RaLaMgRuO6 (I-4) by DFT (r2SCAN) => mean Ru spin magnetic moment including the spin polarization it induces 2.91 Bohr magnetons
VO2Te (C2/m) by DFT (r2SCAN) => mean V spin magnetic moment including the spin polarization it induces 1.08 Bohr magnetons
Y2CoC (Immm) by DFT (r2SCAN) => mean Co spin magnetic moment including the spin polarization it induces 1.13 Bohr magnetons
BaScO3 (Pm-3m) by DFT (r2SCAN) => mean O spin magnetic moment including the spin polarization it induces 0.33 Bohr magnetons